rhombohedral TlScSe2 [R-3m], temperature: 300, bands: hse06, carriers: electrons, doping: 19; AMSET without the carriers' screening of phonons (r2SCAN's bands fitted to HSE06's, with spin-orbit coupling); Seebeck coefficient with 10¹⁹ electrons per cm³ at 300 K by AMSET: -371 μV/K; peak power factor with electrons at 300 K by AMSET: 10.1 μW/(cm K²); peak power factor with electrons at 300 K by AMSET along the best axis: 11.2 μW/(cm K²); ratio of the best axis's peak power factor with electrons at 300 K by AMSET to the worst axis's at that doping: 1.6; peak figure of merit with electrons at 300 K for an assumed lattice: 0.22